Calculated properties

Within BEEF-vdW on rev-vdW-DF2 geometries, an ordered monolayer of the carboxylic acid C12H22O2 (R-COOH → RCOO* + H*, R = undec-10-enyl, H* on a surface anion) on pristine (101̄0) face of GaN (remark: not checked against measurements; a small difference, which magnifies errors) is found to have a grafting energy per additional molecule between grafting densities of 2.43 and 3.04 nm⁻² (negative = favourable) of -3.8 eV and a grafting energy per additional molecule between grafting densities of 3.04 and 4.06 nm⁻² (negative = favourable) of -2.7 eV.